DFT results

Task: estimate the DFT-LDA result for F₆KRuTl [F4̄3m].
Answer: net magnetization 0.22 μB per atom

Q: What does PET-OMat-S (machine-learned potential) give for FeSi₂Ti₂ [P4/mbm]?
A: The bulk elastic modulus is 150 GPa.

Q: What does SCAN give for BeSe2 [Pnnm] (at 4 GPa)?
A: The mean atomic volume is 16.9 Å³/atom.

Q: What does vdW-DF3-opt1 give for Pb₃S₂Se [P6₃/mmc]?
A: The calculated minimum vertical band gap is 1.273 eV.

Task: estimate the AM05 result for CdHg₄Mg₂Te₇ [R3m] (remark: doubtful: it includes the strain energy of another functional's geometry).
Answer: formation enthalpy -0.39 eV atom⁻¹

Q: What does r2SCAN meta-GGA give for BaCeCo₂O₆ [P4/mmm]?
A: The formation enthalpy is -2.27 eV atom⁻¹.

Q: What does PET-OMat-S (machine-learned potential) give for As₃Pd₄Sr₂ [I4̄m2] (+1% (001) biaxial strain)?
A: The ΔE vs. the undeformed cell is 1.328 meV/atom and the average in-plane stress (tensile positive) is 1.003 GPa.

Task: estimate the SevenNet-l3i5+D3(BJ) (machine-learned potential) result for Sb₄Te₃ [R3̄m] (-1.5% (0001) biaxial strain).
Answer: ΔE vs. the undeformed cell 2.089 meV/atom and average in-plane stress (tensile positive) -0.724 GPa